Calculated properties

Task: estimate the scalar-relativistic LDA result for an isolated neutral Ca–As atom pair (lowest-energy electronic solution found, vs. two non-interacting atoms) (remark: not checked against measurements).
Answer: E_int at R = 0.2 Å 11982.2 eV, E_int at R = 0.25 Å 7299.0 eV, E_int at R = 0.3 Å 4731.8 eV, E_int at R = 0.35 Å 3245.9 eV, E_int at R = 0.4 Å 2329.9 eV and E_int at R = 0.45 Å 1682.3 eV